Computed values

the reaction Ir(MeCp)(chd)* → Ir(cyclo[CH2CHCHCHCHCH])(MeCp)* + H* on Ir(111) precovered with 3.7 NH per nm², 1.61 nm² cell, chd: 1,3-cyclohexadiene by r²SCAN+rVV10//rev-vdW-DF2 (remark: the same calculation in rev-vdW-DF2 missed its lab check on clean surfaces' barriers; the barrier may be too high, as the path starts above the reactants' lowest state; the layer rearranges into a higher form than its reference, and a lower one may exist; the search may have missed a lower arrangement of the layer) → forward activation barrier from the adsorbed reactant 1.33 eV, TS energy vs. gas-phase reactant 0.16 eV
gaseous PdCp(OH), name: (cyclopentadienyl)(hydroxo)palladium by ωB97M-V//ωB97X-D3(BJ) → Pd 4d AO contribution to the excess-electron MO (optimized anion) 53 %, C 2p AO contribution to the excess-electron MO (optimized anion) 25 %, O 2p AO contribution to the excess-electron MO (optimized anion) 11 %, Pd 5s AO contribution to the excess-electron MO (optimized anion) 6 %, added-electron orbital character not attributable to occupied free-atom shells (geometry-optimized anion) 6 %, root-mean-square (RMS) radius of the orbital occupied by the extra electron in the geometry-optimized anion 1.8 Å
ordered In$_{0.125}$Al$_{0.875}$N [Cm], P$_\text{i}$ center, an ordered alloy by HSE06 → nearest-neighbour distance d$_{NN}$ of P (neighbour: N), charge +3 1.64 Å, nearest-neighbour distance d$_{NN}$ of P (neighbour: N), charge +1 1.59 Å, nearest-neighbour distance d$_{NN}$ of P (neighbour: N), charge 0 1.64 Å, nearest-neighbour distance d$_{NN}$ of P (neighbour: N), charge -1 1.71 Å
first transition state in the aqueous cleavage of the Si-O bond of Si(CH3)(OH)2-OSi(OH)3 (a cluster model of a low-k organosilicate) by HF2⁻, 3 further explicit waters, etchant at 1 mol/L, associative path; at this point: Si-F forms and H transfer by B3LYP-D4/C-PCM → Si–O_LG distance (LG: leaving group) 1.652 Å, magnitude of the imaginary wavenumber 149 1/cm, Si···F distance for the bond being formed 2.135 Å, angle between the forming bond and the leaving-group bond 85 degrees
substitutional Cl on the Ni site at the Σ5(210)[001] symmetric tilt grain boundary of CsCl-type NiAl, 2.73 solute atoms per nm² by LAK + Landauer transport (remark: the same calculation in r2SCAN missed its lab check on pure metals' clean boundaries; the solute changed the boundary's structure; may not be converged) → change in specific resistance relative to the clean grain boundary 0.498 fΩ m², RA product 1.35 fΩ m², R̄ 57.7 %, ballistic Landauer conductance per unit area 0.4279 ×10¹⁵ S/m²
alpha-aluminum oxide, Zn$_\text{Al}$-H$_\text{i}$ pair, charge 0, C1 symmetry, local vibrational mode: the 2nd highest of 3, a bend or wag of H across its bond to O by HSE06 at r²SCAN's lattice → harmonic frequency 1309 1/cm
bare Cu(111) slab, reaction SiH2(NEt2)2 → C8H21N2Si* + H* (by C-H scission; SiH2(NEt2)2 = bis(diethylamino)silane), 1.48 nm² cell, gas at 10 Pa by transition-state theory on optB88-vdW//r²SCAN+rVV10 (remark: r2SCAN+rVV10 missed its lab check on sticking probabilities; with estimated vibrations) → log k (base 10, k in s⁻¹) for the surface reaction from the adsorbed state at 250 °C 4.8
gaseous SiH(OMe)2, name: hydridodimethoxosilicon by binary-encounter-Bethe (BEB) theory on Hartree-Fock orbitals with an ωB97M-V threshold (remark: not checked against measurements) → total electron ionization (EI) cross-section maximum 11.6 Å², electron energy at which the ionization cross section peaks 80 eV